Calculated properties

GaBPAs (R3m), Sn substituting for Ga, under -1.2% of biaxial strain in the (0001) plane (on the ordered crystal's own axes), 1 in 7 by HSE06 hybrid DFT (remark: doubtful: it includes the strain energy of another functional's geometry) → energy of substitution 2.5 eV
SrAuSi (P-6m2), Li substituting for Au, 1 in 8 by PET-OMat-S (machine-learned potential) → energy of substitution 1.3 eV
La4Sb3Bi (I4/mmm), point defect Si_Sb (site 2 of 2), site fraction 1/12 by MACE-MPA-0 (machine-learned potential) → energy of substitution 1.9 eV
Pd2AuGa2 (P4/mbm), point defect Cd_Au, site fraction 1/6 by HSE06 hybrid DFT (remark: doubtful: it includes the strain energy of another functional's geometry) → energy of substitution -0.3 eV